* BiZr2S (R3m): r²SCAN heat of formation -1.06 eV/atom
* Cu2GeTe3 (Fdd2): r2SCAN+rVV10 heat of formation -0.09 eV/atom [expt.: Cu2GeTe3 (phase not stated): formation enthalpy = -92 kJ/mol (298 K, EMF)]